We ran r2SCAN on RbLiH2Br2Cl2 (space group C2) (C2 order with 44% unlike pairs) and found that its E_rel (reference: C2 ordering, 67% unlike pairs) is 4.712 meV atom⁻¹. We ran HSE06 on zinc metasilicate ilmenite (-1% biaxial strain in the (10-10) plane) and found that its calculated smallest direct gap is 6.249 eV, its ΔE vs. the undeformed cell is 2.425 meV atom⁻¹ and its half-trace of the in-plane stress tensor (compression negative) is -4.100 GPa. We ran HSE06 on MgLaYAl (space group P-43m) (remark: doubtful: it includes the strain energy of another functional's geometry) and found that its energy relative to the F-43m ordering is 19.11 meV atom⁻¹. We ran PET-OMat-S (machine-learned potential) on AgZnTe2 (space group I-42d) and found that its minimum optical phonon frequency ω_min at the Γ point (imaginary modes negative) is 37.23 1/cm. We ran B1WC on In2GaAlO4 (space group I-4) and found that its calculated energy band gap is 2.47 eV. When Au6Sn5 (space group C2/c) (+0.75% biaxial strain in the (001) plane) is calculated with PET-OMat-S (machine-learned potential), the cell volume per atom is 23.5 A^3/atom. When BeHg3STe3 (space group Amm2) is calculated with r2SCAN, the bulk elastic modulus is 48 GPa. We ran MS1 on Lu4FeZn3 (space group P4/mmm) and found that its average DOS within approximately ±0.2 eV of the Fermi level is 0.638 states/eV per atom.